Within RPBE ΔSCF on r²SCAN+rVV10 geometries, a surface Ir atom (bonded to O and 9 Ir, and to In of the adsorbate; 1.2 Å below the adsorbate-free surface's top heavy atom; one of 3 alike) beside reacted InMe3 (split into CH3In (on Ir) and 2 × CH3 (on Ir)) on Ir(111), with a quarter layer of O in fcc hollows (2×2) (coverage 0.98 per nm²) (remark: its lab check passed, but had no case like this; other products may be lower) is found to have a core-level Ir 4f7/2 binding energy (from the Fermi level, calibrated to one measured line) of 60.65 eV and a core-level Ir 4f7/2 binding-energy shift (relative to the substrate's own line) of -0.16 eV.